Calculated properties

We ran r2SCAN on Cs2NaNbF6 (space group Fm-3m) and found that its mean Bader charge on cesium atoms is 0.91 e, its mean Bader charge on sodium atoms is 0.91 e, its mean Bader charge on niobium atoms is 2.19 e and its mean Bader charge on fluorine atoms is -0.82 e.

We ran r2SCAN on Ca₂Ir₄Ge₃Sb (space group P4̄m2) and found that its mean Bader charge on calcium atoms is 1.45 e, its mean Bader charge on iridium atoms is -1.11 e, its mean Bader charge on germanium atoms is 0.32 e and its mean Bader charge on antimony atoms is 0.57 e.